First-principles data

Formula, Symmetry, Case, Method, Result
monoclinic hafnium dioxide, P21/c, Lu-on-Hf substitution adjacent to a Ba-on-Hf substitution (LuHf–BaHf), PBE0, metastable transition level above valence band (-2/-3) 2.28 eV
C6H6BrClKNO3S, P21/c, -, r2SCAN+rVV10, calculated layer band gap 3.38 eV